| Crystal | Space group | System | Method | Remark | Computed maximum gap around the Fermi energy [eV] | Computed electronic gap between occupied and empty levels [eV] |
|---|---|---|---|---|---|---|
| MgZn7O8 | C2 | neutral Zn vacancy (site 1 of 4), 32-atom cell | DD-PBE0 | doubtful: the result may owe much to the strain of another method's geometry | 1.759 | 0.903 |
| trirutile nickel tantalate | - | As incorporated on the Ni sublattice, 1 in every 4 substituted | AM05 | - | 0.528 | 0.000 |